{"compound": "Sc8Ge3PS4", "space_group": "R-3m", "method": "r2SCAN", "Vzz(Ge) [×10²¹ V/m²]": 1.41, "germanium electric field gradient (EFG) asymmetry parameter": 0.91, "size of the Ge NMR quadrupolar coupling CQ [MHz]": 6.68, "maximum germanium nuclear quadrupole resonance (NQR) frequency [MHz]": 1.04, "Vzz(P) [×10²¹ V/m²]": 0.37, "phosphorus electric field gradient (EFG) asymmetry parameter": 0.00}
{"compound": "potassium manganese copper arsenide (KMnCuAs2)", "space_group": "I-4m2", "method": "r2SCAN", "formation energy per atom [eV/atom]": -0.45}
{"compound": "K6BiF12", "space_group": "R-3", "method": "r2SCAN", "magnetization M [Bohr magnetons per atom]": 0.05}
{"compound": "MnIr3Al2 intermetallic", "space_group": "P4/mmm", "method": "r2SCAN", "maximum ρλ over the transport axes [×10⁻¹⁶ Ω m²]": 82.2}
{"compound": "CoP3O9", "space_group": "P-1", "method": "r2SCAN+U", "average Co Bader charge [e]": 1.90, "average P Bader charge [e]": 3.88, "average O Bader charge [e]": -1.51}
{"compound": "NiRh2Ir8 intermetallic", "space_group": "C2/m", "method": "r2SCAN", "DOS(EF) (with SOC) [per eV per atom]": 1.03, "cohesion energy calculated with SO coupling [eV/atom]": 6.03}
{"compound": "strontium calcium palladium antimonide (Sr2CaPd3Sb4)", "space_group": "P-4m2", "method": "r2SCAN+rVV10", "unscreened plasma frequency [eV]": 3.00, "RMS Fermi velocity [×10⁵ m/s]": 4.25, "λ × ρ0 [×10⁻¹⁶ Ω m²]": 25.1, "lowest Drude plasma frequency [eV]": 1.68, "ωp,max [eV]": 3.48, "resistivity × MFP along the best axis [×10⁻¹⁶ Ω m²]": 19.3}
{"compound": "copper chromium tantalum sulfide (Cu2Cr3TaS8)", "space_group": "Pmma", "method": "r2SCAN", "number of 3d electrons per copper atom in filled states": 9.6, "normalized first moment of the occupied Cu 3d projected density of states about EF [eV]": -2.17, "number of 3d electrons per chromium atom in filled states": 4.7, "normalized first moment of the occupied Cr 3d projected density of states about EF [eV]": -2.39, "number of 5d electrons per tantalum atom in filled states": 3.6, "number of 3p electrons per sulfur atom in filled states": 4.7}